Calculations on PdPtGe2 (P-3m1) with DFT (r2SCAN) yield a V/N of 17 Å3/atom.
Calculations on Li2NbI6 (R-3) with r2SCAN+rVV10 yield a heat of formation of -0.9 eV per atom.
Calculations on Ti5NbCo4 (P4/mmm) with DFT (r2SCAN) yield a plasma energy of 3.64 eV, a r.m.s. Fermi speed of 3.39 ×10⁵ m/s, an interconnect figure of merit ρλ of 13.6 ×10⁻¹⁶ Ω m², a min. plasma freq. of 2.79 eV, a maximum plasma energy ħω_p of 4.00 eV and a product of resistivity and electron mean free path along the most favourable axis of 11.4 ×10⁻¹⁶ Ω m².
With DFT (r2SCAN), we obtain for Chevrel-phase NdMo6Se8 a ρλ figure of merit along the worst transport axis of 96.4 ×10⁻¹⁶ Ω m².
Calculations on Zr5CoRu4 (P4/mmm) with DFT (r2SCAN) yield a R(450 nm) of 49 %, a R(550 nm) of 49 %, a R(633 nm) of 53 % and a R(650 nm) of 53 %.
Calculations on NaBiPd2F8 (I422) with DFT (r2SCAN) yield a zz component of the Na electric-field-gradient tensor in its principal axis system of 0.51 ×10²¹ V/m², an EFG asymmetry parameter η at the Na site of 0.00, a magnitude of the Na quadrupole coupling constant of 1.29 MHz, a highest Na NQR frequency of 0.643 MHz, a zz component of the Bi electric-field-gradient tensor in its principal axis system of 7.29 ×10²¹ V/m² and an EFG asymmetry parameter η at the Bi site of 0.00.
With DFT (r2SCAN), we obtain for Ba2Au4Sn3Sb (P-4m2) a magnitude of the Sb quadrupole coupling constant of 210 MHz and a highest Sb NQR frequency of 63.0 MHz.
Calculations on tungsten mononitride (Pnma) with hybrid DFT (HSE06) yield a calculated band-gap energy of 0.0 eV.
Calculations on Na3Cd2SbO6 (C2/m) with r2SCAN shifted to the HSE06 gap yield an absorption threshold for vertical transitions at α = 1 μm⁻¹ of 3.84 eV, a calculated blueshift of the absorption onset from the bandgap of 0.69 eV, an absorption threshold for vertical transitions at α = 10 μm⁻¹ of 4.54 eV, a linear absorption coefficient (direct transitions, 589 nm) of 0.00 per μm and a limiting efficiency of a 0.5-micrometre-thick solar cell based on the direct absorption spectrum of 0.6 %.
Calculations on Bi2GaSe4Cl (C2/m) with r2SCAN+rVV10 yield a V/N of 25 Å3/atom.
Calculations on Bi2GaO5 (C2/c) with DFT (r2SCAN) yield a partial DOS of Bi 6s states at EF per eV and Bi atom of 0.079, a partial DOS of Bi 6p states at EF per eV and Bi atom of 0.012, a partial DOS of Ga 4s states at EF per eV and Ga atom of 0.004, a partial DOS of Ga 4p states at EF per eV and Ga atom of 0.011 and a partial DOS of O 2p states at EF per eV and O atom of 0.088.
With DFT (r2SCAN), we obtain for TiVMo2 (P4/mmm) a CIE 1976 lightness of 81, a CIELAB a* of -1, a colour coordinate b* of 2 and a chroma (C*ab) of 2.
With r2SCAN shifted to the HSE06 gap, we obtain for K2Ca2NpO6 (C2/m) an absorption threshold for vertical transitions at α = 1 μm⁻¹ of 5.37 eV, a calculated blueshift of the absorption onset from the bandgap of 1.03 eV, an absorption threshold for vertical transitions at α = 10 μm⁻¹ of 5.46 eV, a linear absorption coefficient (direct transitions, 589 nm) of 0.00 per μm and a limiting efficiency of a 0.5-micrometre-thick solar cell based on the direct absorption spectrum of 0.0 %.
With DFT (r2SCAN), we obtain for Hf3In (Pm-3m) a calculated band-gap energy of 0.0 eV.
Calculations on ThCr2Si2 (I4/mmm) with DFT (r2SCAN) yield a log-log slope of magnetic moment versus volume of 0.82 and a bulk modulus B of 116 GPa.
Calculations on La2U2Se7 (Imm2) with hybrid DFT (HSE06) yield a calculated minimum direct energy gap of 1.24 eV.